Calculated properties

crystal; symmetry; case; theory; remark; result
La₂PtSe; R-3m; -; PBEsol; -; cell volume per atom 27.4 Å^3/atom
Cd₃PbS₃Te; P3m1; -; r2SCAN; -; "density ρ 5.300 g/cm³; mean nearest-neighbour distance 2.622 Å; length of lattice vector a 4.339 Å; c lattice constant 14.76 Å; mean distance between the lead site and the 4 closest atoms 2.849 Å"
HgMnSSe; Cm; -; r2SCAN; not the ground state; maximum spin magnetic moment on a single atom 4.443 μ_B
AsBrClCuLi₄; Imm2; -; PBEsol; -; cell volume per atom 21.5 Å^3/atom
Cs2TeO4; I-42m; on the lattice of Rb2TeO4; HSE06; -; calculated lowest direct bandgap 4.995 eV
In₃Pd₂Pt; P4/mmm; -; PBEsol; -; lowest optical-branch frequency at the BZ center (negative for an imaginary mode) 51.16 1/cm
HfS₃ (hafnium trisulfide); P2₁/m; +4.5% strain applied along the [010] axis; rVV10; -; lowest optical-branch frequency at the BZ center (negative for an imaginary mode) 68.03 1/cm
Ba₂V₂O₇ (barium pyrovanadate); C2/m; -; r2SCAN+D3(BJ); doubtful; CBM effective mass 2.54 m_0
MgSrZn₅; I-4m2; -; PBEsol; -; average DOS within approximately ±0.2 eV of the Fermi level 0.279 states/eV per atom
Br₃ClOTlV; P1; -; r2SCAN+rVV10; -; hole conductivity effective mass (directional harmonic mean) 0.568 m_0
CGeSi₅Sn; Pmm2; sheared by +6.75% between the [001] and [010] axes; HSE06; without LO-TO splitting; ω_max(Γ) 703 1/cm
TlPbI₃ (thallium lead iodide); I4/mcm; -; LDA; without LO-TO splitting; ω_max(Γ) 130 1/cm
AsTe₂Tl; R3m; -; GW (G0W0@r2SCAN); -; calculated lowest direct bandgap 0.801 eV
AgInLa₆Zn₄; I4/mmm; -2.4% strain applied along the [001] axis; HSE06; -; average DOS within approximately ±0.4 eV of the Fermi level 0.805 states/eV per atom
BeHgMgS₃; Imm2; ε_biax = -4.5% in the (001) plane, all other strains zero; HSE06; -; "calculated lowest direct bandgap 2.755 eV; energy relative to the unstrained structure 41.25 meV atom⁻¹; avg. in-plane stress (+ = tension) -7.844 GPa"
AgAl₂CuSe₄; I-4; -; PET-OMAD-S (machine-learned potential); -; "GH 20.82 GPa; Young's modulus (Voigt–Reuss–Hill average) 56.40 GPa; maximum zone-centre phonon frequency ω_max of the modelled cell 355.4 1/cm; enthalpy of mixing ΔH_mix from the I-42d end members AgAlSe₂ and CuAlSe₂ 8.205 meV atom⁻¹; polycrystalline Poisson's ratio ν (Hill average) 0.355; longitudinal wave speed cL in a polycrystal 4.318 km s⁻¹"